the reaction cyclo[C(CH(CH2)(CH3))CHCHC(CH3)CHCH]* → cyclo[C(C(CH2)(CH3))CHCHC(CH3)CHCH]* + H* on Ru(10-15) by r2SCAN+rVV10//rev-vdW-DF2 (remark: not checked against measurements) => surface reaction energy ΔE, each adsorbate in its own cell -0.75 eV
bond scission of adsorbed CH3OH that gives CH2OH* and H* on molybdenum (111) by optB88-vdW//rev-vdW-DF2 (remark: not checked against measurements) => surface reaction energy ΔE, each adsorbate in its own cell -0.28 eV